First-principles data

Compound; Symmetry; Case; Method; Remark; Result
a free-standing (101) film of 5 cation layers cut from tetragonal (P42/nmc) Hf0.5Zr0.5O2; -; indexed on a 3.6 × 3.6 × 5.2 Å cell, Hf and Zr in alternate planes, with 6 H2O taken up on each face per 45 Å² cell; PBEsol on r2SCAN+rVV10 geometries; "not checked against measurements; some molecules are loosely bound and turn easily; sensitive to the arrangement of H"; magnitude of the vacuum-level step across the film 0.06 eV
gas-phase dissociation Mo(NtBu)F2⁻ → Mo(NtBu)F⁻ + F; -; -; ωB97M-V//ωB97X-D3(BJ); not checked against measurements; fragmentation energy at 0 K 5.44 eV
a shorted capacitor of polar (Pca21) Hf0.5Zr0.5O2 (111) between Ru(0001) electrodes; -; 6 cation planes thick, ordered alloy, hcp Ru strained to fit the film, abrupt single-domain model, polarization counted from cubic fluorite, with Al in place of all the outermost cations and 1/2 O removed for each outermost cation at its top interface, polarized toward the top interface; r2SCAN+rVV10; not checked against measurements; shift in the top-electrode electron injection barrier, referenced to the stoichiometric interface -0.21 eV
gas-phase dissociative electron attachment e⁻ + SiMeBr3 → SiMeBr2 + Br⁻; -; -; PBE0-D3(BJ)//ωB97X-D3(BJ); not checked against measurements; thermochemical threshold at 0 K 0.62 eV
beta-silicon nitride; -; Al-C pair (Al_{Si}–C_{N}), charge +1, spin 1/2, on the N site with 3 Si at a mean 1.73 Å, about C1 symmetry, nucleus: Al with 3 N at 1.78 to 1.79 Å and 1 C at 2.26 Å, part of the defect, 2.26 Å from the atom with the most spin; HSE06; the isotropic part lacks core polarization; "smallest-magnitude principal component of A(²⁷Al) -0.78 MHz; aluminum-27 A-tensor principal value ranked second by magnitude -1.58 MHz; largest-magnitude principal component of A(²⁷Al) 28.7 MHz"
amorphous Al2O3 with 7.2 OH per nm²; -; "N atom (in C8H25MoN4; bonded to 2 C and Mo; accepting an H bond from O) of reacted Mo(NMe2)4 (turned into C8H25MoN4 (with H from the slab, on O)), coverage 0.90 per nm²"; r2SCAN ΔSCF on r2SCAN+rVV10 geometries; "not checked against measurements; one small patch, and a learned potential made the glass; the surface is metastable, as it has a lower form; other products may be lower"; "core-level N 1s binding-energy shift (relative to N bonded to 2 C and Mo in gaseous Mo(NMe2)4) 0.44 eV; initial-state part of the N 1s shift (relative to N bonded to 2 C and Mo in gaseous Mo(NMe2)4) 1.23 eV; final-state (screening) part of the N 1s shift (relative to N bonded to 2 C and Mo in gaseous Mo(NMe2)4) -0.79 eV"
non-crystalline In–Ga–Zn oxide with [In]:[Ga]:[Zn] = 3:1:2; -; "In atom (bonded to 6 O; 3.81 Å from the defect) at interstitial H (charge -1; as a hydroxyl; nearest metals In at 2.6 Å, In at 2.6 Å, Ga at 2.7 Å, Zn at 2.8 Å and In at 3.1 Å)"; HSE06 on r2SCAN geometries; "such values missed their lab check, which had only other elements; a learned potential made the glass; it may ionize in a larger cell; metals trap two of the electrons, and in HSE06 such forms are almost never as stable as charge +1"; C_Q (e²qQ/h) of ¹¹⁵In 284 MHz
GaAs (F-43m) with Si on 3.7% of the Ga sites (8.1×10²⁰ cm⁻³); -; periodic array of neutral dopants, at the undoped r2SCAN lattice, no spin-orbit coupling; r2SCAN; "the same calculation in HSE06 missed its lab check; the sampled k-points may miss some valleys"; "EF relative to the VB edge 1.622 eV; blue shift of the absorption edge 0.739 eV; electron optical effective mass 0.206 m0; unscreened Drude plasma energy 2.33 eV"
InP (indium phosphide); F-43m; in compression along [110], other stresses relaxed; r2SCAN; past the first instability in r2SCAN; "lateral strain ε_lat parallel to [001] at 21% axial shortening 6.7 %; lateral strain ε_lat parallel to [001] at 22% axial shortening 5.1 %"
Cu2O(100) surface bearing 5.6 bridging OH groups per nm², representing the native oxide of copper; -; "reaction Ru(tmm)(CO)3 → Ru(tmm)(CO)2* + CO (Ru(tmm)(CO)3 = tricarbonyl(trimethylenemethane)ruthenium) at a full inhibitor layer of bis(dimethylamino)dimethylsilane (bound by SiMe2(NMe2)2 + H* → SiC4H12N* + C2H7N; 1.4 per nm²), 1.43 nm² cell, gas at 10 Pa"; transition-state theory on HSE06-D3(BJ)//r2SCAN+rVV10; "not checked against measurements; with estimated vibrations"; "Arrhenius activation energy at 250 °C, relative to the adsorbed state 2.02 eV; log10 of the rate constant from the adsorbed state in s⁻¹ at 250 °C -7.2; decadic logarithm of the reverse reaction rate constant, k in s⁻¹, at 250 °C 9.7; log10 of the reaction probability at 250 °C -19.0"
polar o-Hf0.5Zr0.5O2 with 6.25% of the cations replaced by Ca and 3.12% of the O sites left vacant as compensation; -; stress-free, one quasi-random Hf15Zr15Ca2O62 cell, lowest unconstrained path found for polarization reversal in 32 formula units; r2SCAN+rVV10; -; "saddle-point volume per cation site 33.51 Å^3; calculated band-gap energy (at the transition state) 4.0 eV"
cleavage of the Si–Si bond in the Si cluster model SiH2(OH)-Si(SiH3)3 by aqueous OH⁻; -; 3 further explicit waters, etchant at 1 mol/L, associative path; ωB97M-V/C-PCM//B3LYP-D4; "this method missed its lab check; the change with temperature is unreliable"; log10 of the pseudo-first-order Eyring rate constant per bond in s⁻¹ at 80 °C and 1 mol/L etchant 4.5
InGaZnO4 (IGZO); P2/m; Li-H pair (Li_{Zn}–H_{i}), Ga and Zn ordered in rows, charge +1, spin 1/2, about C1 symmetry, nucleus: In with 6 O at 2.14 to 2.29 Å and 1 H at 2.41 Å, 4.75 Å from the atom with the most spin; r2SCAN on HSE06 geometries; the isotropic part lacks core polarization; "¹¹⁵In isotropic hyperfine constant -43.6 MHz; anisotropic ¹¹⁵In hyperfine interaction constant b (A∥ = a + 2b) 0.76 MHz"
CH2NH2* dissociation to CHNH2* + H* over Si-terminated TiSi(210) (lattice constants b < c < a); -; -; RPBE//rev-vdW-DF2; not checked against measurements; reaction energy at infinite separation of the adsorbed species 0.01 eV
an isolated pair of neutral Mn and La atoms; -; lowest electronic state found, head-on collision, by centre-of-mass energy; scalar-relativistic LDA; not checked against measurements; "distance of closest approach at 1000 eV 0.617 Å; distance of closest approach at 3000 eV 0.4446 Å"
aqueous conversion of [PbF2(H2O)] (distorted trigonal pyramidal, singlet) to [PbF2] (bent, singlet); -; balanced by liquid water; r2SCAN-D4/SMD//B3LYP-D4 with no outer waters; not checked against measurements; ΔG° at 25 °C 12.6 kJ/mol